Formula; Symmetry; Case; Method; Remark; Result
tetragonal Sr2AgGa3Al4; P-4m2, no. 115; substitutional lithium impurity at the silver site, 1 out of 4; HSE06; doubtful; density of states N(E) averaged over approximately EF ± 0.4 eV 0.218 states/eV per atom
trigonal WVS3Se; P3m1, no. 156; substitutional phosphorus impurity at the sulfur site (site 1 of 6), 1 out of 18; r2SCAN+D3(BJ); -; "density of states N(E) averaged over approximately EF ± 0.4 eV 0.245 states/eV per atom; spin polarization ratio near the Fermi energy -30.87 %; net spin magnetisation per cell 5.818 μ_B; highest spin moment of any atom 0.980 μ_B"
orthorhombic TiAl2; Cmmm, no. 65; substitutional ruthenium impurity at the aluminum site (site 1 of 3), 6.25% Ru doping; HSE06; -; density of states N(E) averaged over approximately EF ± 0.4 eV 0.393 states/eV per atom
monoclinic ordered Y4In0.5Ga1.5O; Pm, no. 6; -; PBEsol; -; "density of states N(E) averaged over approximately EF ± 0.4 eV 0.663 states/eV per atom; alloy formation enthalpy from the P21/m parent compounds Y4In2O and Y4Ga2O 12.69 meV atom⁻¹"
AuCu4Si; C2/m; neutral Si-on-Au antisite, 24-atom cell; HSE06; -; density of states N(E) averaged over approximately EF ± 0.4 eV 0.249 states/eV per atom
cubic SrPdAg4; F-43m, no. 216; substitutional lanthanum impurity at the strontium site, 1 out of 4; PBEsol; doubtful: the average over energy may be far from the value at the Fermi level itself, and can even change the other way; density of states N(E) averaged over approximately EF ± 0.4 eV 0.343 states/eV per atom
tetragonal VRuGa; I4mm, no. 107; substitutional molybdenum impurity at the vanadium site, 1 out of 9; HSE06; -; density of states N(E) averaged over approximately EF ± 0.4 eV 0.363 states/eV per atom
4Hb-TaS2; P6_3/mmc, no. 194; -; MS-PBEl; -; density of states N(E) averaged over approximately EF ± 0.4 eV 0.504 states/eV per atom
orthorhombic TiRuSi; Pnma, no. 62; -; r2SCAN+SOC; -; density of states N(E) averaged over approximately EF ± 0.4 eV 0.444 states/eV per atom
AuCuSn2; P1; neutral Sn interstitial, 24-atom cell; WC; -; density of states N(E) averaged over approximately EF ± 0.4 eV 0.363 states/eV per atom
tetragonal Ca2Ag3Ga4Al; P-4m2, no. 115; neutral missing silver atom (8-fold site), 30-atom supercell; PBEsol; -; density of states N(E) averaged over approximately EF ± 0.4 eV 0.449 states/eV per atom
Ca3In12Sn; P4/mmm; Pb substituting for In (site 3 of 5), 1 in 24; r2SCAN; -; density of states N(E) averaged over approximately EF ± 0.4 eV 0.458 states/eV per atom